Computed values

Ga4Co3 (0001) (R-3m), 19.2 Å thin film
functional: v2-sregTM
work function: 4.8 eV

Cu6NiPt (010) (C2/m), 5.5 Å thin film
functional: SOGGA
work function: 4.9 eV

Ir5Mo4Mg (101) (P4/mmm), 11.0 Å thin film
functional: LDA
work function: 4.2 eV

LaRuIrB2 (I-4m2), (100) surface, 5.9 Å film
functional: GGA-PBEsol
work function: 4.2 eV